Ti₈SnO(0 0 1) in C222₁, no. 20 by r2SCAN meta-GGA => work function φ 4.09 eV